| Formula | Symmetry | System | Method | Remark | Result |
|---|---|---|---|---|---|
| cubic perovskite CsHgF₃ | Pm3̄m, cubic | under biaxial strain of -3.6% in the (111) plane | GGA-PBEsol | - | lowest optical phonon frequency at Γ (imaginary shown as negative) 42.19 1/cm |
| ordered Sn₀.₁₂₅Ge₀.₇₅Si₀.₁₂₅ | I4̄, tetragonal | under biaxial strain of +3% in the (001) plane | LDA | - | lowest optical phonon frequency at Γ (imaginary shown as negative) 76.05 1/cm |
| Hf2PtS6 | P-3m1 | +2% uniaxial strain along [11-20] | rVV10 | - | lowest optical phonon frequency at Γ (imaginary shown as negative) 21.56 1/cm |
| TiPtGe | P6₃/mmc, hexagonal | - | GGA-PBEsol | - | lowest optical phonon frequency at Γ (imaginary shown as negative) -43.82 1/cm |
| ordered Hf₀.₅Zr₀.₅O₂ | P4̄m2, tetragonal | P = 10 GPa | r²SCAN | - | lowest optical phonon frequency at Γ (imaginary shown as negative) 129.2 1/cm; lattice contribution to the c-axis thermal conductivity at 300 K 5.864 W/(m K) |
| CsSrH₂F | P4/mmm, tetragonal | - | r²SCAN | - | lowest optical phonon frequency at Γ (imaginary shown as negative) 44.72 1/cm; mean electronic dielectric constant ε∞ 2.742; mean long-wavelength refractive index 1.656; double refraction (ne − no) -0.012 |
| KCuS | P6̄m2, hexagonal | - | PET-OMat-S (machine-learned potential) | - | lowest optical phonon frequency at Γ (imaginary shown as negative) 113.1 1/cm |
| Sr₂LaNbO₆ | I4/m, tetragonal | - | HSE06 | - | lowest optical phonon frequency at Γ (imaginary shown as negative) -126.1 1/cm |
| Co₆ZnGaSn₄ | P6/mmm, hexagonal | fixed Co₆ZnGaGe₄ cell | PET-OMat-S (machine-learned potential) | - | lowest optical phonon frequency at Γ (imaginary shown as negative) 23.98 1/cm |
| Zn₃MoO₆ | R3, rhombohedral | under biaxial strain of +1% in the (0001) plane | r²SCAN | - | lowest optical phonon frequency at Γ (imaginary shown as negative) 61.86 1/cm; mean electronic dielectric constant ε∞ 5.340; mean long-wavelength refractive index 2.311; double refraction (ne − no) -0.130 |
| TaRuPtCu | Pmmm, orthorhombic | - | GGA-PBEsol | - | lowest optical phonon frequency at Γ (imaginary shown as negative) 104.5 1/cm; electron-phonon coupling parameter 0.110; electron mean free path at 300 K 30.26 nm |
| Li₄ZnCuAl₂ | Cmmm, orthorhombic | - | GGA-PBEsol | - | lowest optical phonon frequency at Γ (imaginary shown as negative) 44.32 1/cm |
| InAsS | P2₁/m, monoclinic | +0.8% [100] uniaxial strain | r²SCAN | - | lowest optical phonon frequency at Γ (imaginary shown as negative) 25.88 1/cm |
| BaCa₄Cd | P4/mmm, tetragonal | under biaxial strain of -3% in the (001) plane | HSE06 | - | lowest optical phonon frequency at Γ (imaginary shown as negative) 34.83 1/cm |
| InAuSb₂ | Pmm2, orthorhombic | - | HSE06 | doubtful: the cells may differ in a second way, such as a distortion that only some of them made, so their differences needn't come from the stated change | lowest optical phonon frequency at Γ (imaginary shown as negative) 40.25 1/cm |
| Rb₄AuBr₃ | Cmmm, orthorhombic | - | GAM | - | lowest optical phonon frequency at Γ (imaginary shown as negative) 26.28 1/cm; mean electronic dielectric constant ε∞ 2.728; mean long-wavelength refractive index 1.652 |
| ordered Mg₀.₂Cd₀.₈S | R3m, rhombohedral | biaxially strained by -3.6% in the (112̄0) plane, cell otherwise fixed | HSE06 | - | lowest optical phonon frequency at Γ (imaginary shown as negative) 26.95 1/cm |
| VW₂TiSi₈ | P4/mmm, tetragonal | - | PET-OMat-S (machine-learned potential) | - | lowest optical phonon frequency at Γ (imaginary shown as negative) 81.84 1/cm |
| CoSn₂ | I4/mcm, tetragonal | - | PET-OMat-S (machine-learned potential) | - | lowest optical phonon frequency at Γ (imaginary shown as negative) 96.50 1/cm |
| LaPdCuZn | R3m, rhombohedral | under biaxial strain of -3.6% in the (112̄0) plane | HSE06 | - | lowest optical phonon frequency at Γ (imaginary shown as negative) 80.04 1/cm |
| CdHgS2 | R3m | at 4.5 GPa | GGA-PBEsol | - | lowest optical phonon frequency at Γ (imaginary shown as negative) 15.30 1/cm |
| B19 TiPt | Pmma, orthorhombic | +3% [001] uniaxial strain | HSE06 | - | lowest optical phonon frequency at Γ (imaginary shown as negative) 69.44 1/cm |
| TiIr | Cmmm | +1.5% biaxial strain in the (001) plane | GGA-PBEsol | - | lowest optical phonon frequency at Γ (imaginary shown as negative) 96.23 1/cm |
| Ta2WSi6 | C222 | - | SevenNet-0 (machine-learned potential) | - | lowest optical phonon frequency at Γ (imaginary shown as negative) 71.59 1/cm |